Computed values

When Zn substituting for Al in Ba3AlO5 in I4/mcm (1 in 8) is calculated with PBEsol, the average DOS within approximately ±0.4 eV of the Fermi level is 0.860 states/eV per atom.